Computed values

compound & case & functional & remark & polarization estimated from nominal ionic charges [μC/cm2] \\
\hline
coherent rutile TiO₂/ZrO₂ multilayer with periodic (100) stacking & P2 structure, 3/1 cation layers per period, no external stress, axes as in undistorted rutile & r²SCAN+rVV10 & not checked against measurements; the cell is polar, so this may be a frozen ferroelectric's response; undoped rutile TiO2 comes out much too soft & 18.8 \\
Hf-alloyed SrTiO₃ perovskite with 1 Hf on the Ti sublattice per 4 formula units & (110)-oriented film under +2% biaxial strain, space group P1, pseudocubic setting with a ≤ b & GGA-PBEsol & not checked against measurements; for one orientation of the dopants; the cell is polar, so this may be a frozen ferroelectric's response; omits the quantum motion that keeps real SrTiO3 non-polar; includes local shifts around the defects & 17.2 \\
Ba-alloyed SrTiO₃ perovskite with 4 Ba on the Sr sublattice per 8 formula units & one quasi-random cell, (001) film at 0% biaxial strain, space group Cc, pseudocubic axes a ≤ b & GGA-PBEsol & not checked against measurements; for one orientation of the dopants; the cell is polar, so this may be a frozen ferroelectric's response; omits the quantum motion that keeps real SrTiO3 non-polar; includes local shifts around the defects & 18.9 \\
anatase-type TiO₂ doped with 2 Ti-site Sb and 2 O-site N per 8 formula units & lowest-energy ordering found, stress-free Pmm2 structure, ideal anatase setting with a ≤ b & DFT-LDA & not checked against measurements; functionals disagree on whether it's polar; the cell is polar, so this may be a frozen ferroelectric's response; includes local shifts around the defects & 7.9 \\
rutile-phase TiO₂ & (111) film clamped to the lattice of SnO2, space group Cc, the ideal rutile cell's axes a ≤ b & DFT-LDA & not checked against measurements; the cell is polar, so this may be a frozen ferroelectric's response; undoped rutile TiO2 comes out much too soft & 28.0 \\
Zr-alloyed BaTiO₃ perovskite with 2 Zr on the Ti sublattice per 8 formula units & Cm structure, one quasi-random supercell, no external stress, pseudo-cubic axes a, b, c from shortest to longest & GGA-PBEsol & not checked against measurements; the cell is polar, so this may be a frozen ferroelectric's response; includes local shifts around the defects & 22.1 \\
SrTiO₃ perovskite & (110) film clamped to the lattice of SrNbO3, space group Cc, pseudocubic axes a ≤ b & GGA-PBEsol & not checked against measurements; the cell is polar, so this may be a frozen ferroelectric's response; omits the quantum motion that keeps real SrTiO3 non-polar & 29.1 \\
(La, Sc) co-substituted perovskite CaTiO₃ (2 La on Ca sites and 2 Sc on Ti sites per 8 formula units) & P1, one SQS, σ_ij = 0, pseudocubic frame with a ≤ b ≤ c & r²SCAN+rVV10 & not checked against measurements; the perovskite cell's tilts and polarity may come from its cation order; functionals disagree on how polar it is; the cell is polar, so this may be a frozen ferroelectric's response; includes local shifts around the defects & 7.5 \\